Q: What does r2SCAN+rVV10 give for the band of the Si-O stretch of O bonded to Hf and Si (mixed with the Hf-O stretch of O bonded to Hf and Si; one mode per cell) at the reacting site before the step O-HfBr3* + H2S → O-HfBr2(SH)* + HBr (earlier: HfBr4 binds at O-H and loses Br as HBr) on SiO2(101) (α-cristobalite, 4.9 single silanols/nm²) (cell area 1.6 nm²) (remark: such values missed their lab check in r2SCAN+rVV10)?
A: The band position (harmonic approximation) is 1024 1/cm and the harmonic wavenumber ν̃ of the deuterated analogue (D instead of H) is 1025 1/cm.

Task: estimate the r2SCAN+rVV10 result for the band of the antisymmetric Si-N stretch of NH bonded to two Si (one mode per cell) at the reacting site before the step Ru(dmbd)(CO)3 → Ru(dmbd)(CO)2* + CO (dmbd = 2,3-dimethylbutadiene) on β-Si3N4(0001) surface terminated with 6.0 NH2 and 6.0 NH per nm² (cell area 1.5 nm²) (remark: such values missed their lab check in r2SCAN+rVV10; less sure, as it couples to atoms that were held).
Answer: band position (harmonic approximation) 949 1/cm

Q: What does r2SCAN+rVV10 give for a gain peak (mostly the Si-H stretch of SiH2 bonded to C and Ge) in the infrared difference spectrum (after less before, reacting groups only, field normal to the surface, 20 cm-1 line width) of the step SiH3CH3(g) → SiH2CH3* + H* (at two bonded surface atoms (bare Ge and bare Ge)) on otherwise H-covered Si(110) (1.3 nm² cell) (remark: the product may have lower forms)?
A: The band position (harmonic approximation) is 2191 1/cm.

Q: What does rev-vdW-DF2 give for the band of the umbrella of CH3 bonded to Al (one mode per cell) at the reacting site after the step O-H* + AlMe3 → O-AlMe2* + CH4 on hydroxylated monoclinic HfO2(-111) with terminal and bridging OH densities of 2.3 and 2.3 nm⁻² respectively (cell area 1.3 nm²) (remark: such values missed their lab check in r2SCAN+rVV10; the product may have lower forms)?
A: The band position (harmonic approximation) is 1187 1/cm.

Q: What does rev-vdW-DF2 give for the band of the O-H stretch of hydrogen-bonded OH bonded to Ga and In (one mode per cell) at the reacting site after the step O-H* + AlMe3 → O-AlMe2* + CH4 on amorphous InGaZnO4 surface carrying 6.9 × 10¹⁴ OH/cm² (cell area 1.2 nm²) (remark: such values missed their lab check in r2SCAN+rVV10; one small patch, and a learned potential made the glass; the product may have lower forms)?
A: The band position (harmonic approximation) is 3286 1/cm.

Q: What does PBEsol give for the band of the antisymmetric stretch of H bonded to Mo and Si (mixed with the symmetric stretch of H bonded to Mo and Si; 2 modes per cell) at the reacting site before the step Cl* + SiH3* → SiH3Cl (earlier: SiH3Cl dissociates at its bond to Cl) on bare Mo(110) (1.1 nm² cell) (remark: such values missed their lab check in r2SCAN+rVV10)?
A: The ω_harm (intensity-weighted mean) is 934 1/cm.

Task: estimate the PBEsol result for the band of the C-C stretch of CH bonded to two C and Pt (mixed with the bend of CH bonded to two C and Pt; C-C stretch of CH3 bonded to C; the highest in wavenumber of 3 such; one mode per cell) at the reacting site after the step Pt(MeCp)Me3 → Pt(MeCp)Me2* + Me* on Ru(0001) + 1/4 ML O (hcp hollows, 2×2) (cell area 1.0 nm²) (remark: such values missed their lab check in r2SCAN+rVV10; the product may have lower forms).
Answer: band position (harmonic approximation) 1478 1/cm

Task: estimate the r2SCAN result for a C-site vacancy neighboring H in an interstitial position (V_C–H_i) in zinc-blende CSi (3C polytype, charge +1, Cs but nearly C2v symmetry, local vibrational mode: the 2nd highest of 2, a bend or wag of H across its bonds to Si and Si) (remark: may lie within the host's longitudinal optical band).
Answer: harmonic wavenumber ν̃ 991 1/cm and ω_harm (90-site cell, 1 k-point) 1024 1/cm